Computed values

Task: estimate the r²SCAN result for Ir13Al12Si16 [Pm-3m].
Answer: cell volume per atom 15.0 Å³ per atom

Task: estimate the HSE06 result for TeO3 [Cmcm].
Answer: magnetization M 0.00 μ_B/atom